Computed values

Al7GaN8 (Cm, #8), at a temperature of 600 K
functional: r2SCAN
κ_lat: 55 W/mK
isotopically pure lattice thermal conductivity: 55 W/mK
lattice thermal conductivity at a grain size of 100 nm: 24 W/mK
lattice thermal diffusivity: 16 mm²/s
constant-volume heat capacity: 3.42 MJ/(m³ K)
anharmonic phonon linewidth as a percentage of phonon frequency (weighted by heat capacity): 0.56

RuIn3 (P42/mnm)
functional: r2SCAN
average phonon frequency of the Ru atoms: 183 cm^-1
average phonon frequency of the In atoms: 115 cm^-1

CaKP3O9 (P-6c2, #188), hole transport
functional: HSE06+SOC
300 K Seebeck coefficient when doped to 1e+18 carriers per cubic centimeter: 720 μV K⁻¹
300 K Seebeck coefficient when doped to 1e+19 carriers per cubic centimeter: 522 μV K⁻¹
300 K Seebeck coefficient when doped to 1e+20 carriers per cubic centimeter: 324 μV K⁻¹
300 K Seebeck coefficient when doped to 1e+21 carriers per cubic centimeter: 129 μV K⁻¹

CrEr3S6 (Pnnm, #58), at a temperature of 600 K
functional: r2SCAN
cubic force at classical thermal amplitudes (% of harmonic): 21
percentage contribution of four-phonon processes to the scattering of heat-carrying phonons: 11
percentage of lattice thermal conductivity from wave-like tunnelling: 22

BaTe3 (P-421m, #113), negative charge carriers (e⁻)
functional: r2SCAN+SOC
remark: The undoped crystal's own electrons and holes change the coefficient by 10 μV/K or more up to 10¹⁸ per cm³ at 900 K, and the second set's often at heavier doping and lower temperature too. Those values hang on the gap, and on giving electrons and holes the same relaxation time. r2SCAN usually makes a gap too narrow. HSE06 gives these bands a gap of 1.38 eV
peak thermoelectric power factor per relaxation time at room temperature: 10 ×10¹⁰ W/(m K² s)
peak thermoelectric power factor per relaxation time at 600 K: 24 ×10¹⁰ W/(m K² s)
peak thermoelectric power factor per relaxation time at 900 K: 39 ×10¹⁰ W/(m K² s)

Ni3In2Sn (P6/mmm)
functional: PBEsol+SOC
bulk resistivity at room temperature: 9.8 micro-ohm cm

NiBiSbO6 (P42nm, #102)
functional: r2SCAN+U
average phonon frequency of the Bi atoms: 159 cm^-1
average phonon frequency of the Ni atoms: 223 cm^-1
average phonon frequency of the Sb atoms: 232 cm^-1
average phonon frequency of the O atoms: 445 cm^-1

Ir2Gd2O7 (Fd-3m, #227)
functional: r2SCAN
average self-force constant of Gd: 192 N/m
average self-force constant of Ir: 565 N/m
average self-force constant of O: 212 N/m